| compound | symmetry | system | theory | result |
|---|---|---|---|---|
| PtAg$_{2}$ | P-3m1, no. 164 | - | SCAN+rVV10 | density of electronic states g(E) within roughly 0.4 eV on either side of the Fermi level 0.346 states/eV per atom |
| Au$_{2}$Ag$_{2}$Pd | Pmmn, no. 59 | 2:2 superlattice | EAM (force field) | G$_{H}$ 34.34 GPa; modulus of elasticity (Hill average) 94.89 GPa; Voigt-Reuss-Hill Poisson ratio ν$_{VRH}$ 0.382; longitudinal acoustic velocity (polycrystalline average) 3.523 km s⁻¹; transverse wave speed c$_{T}$ in a polycrystalline solid 1.542 km s⁻¹; Debye temperature Θ$_{D}$ from the average sound velocity 203.8 K |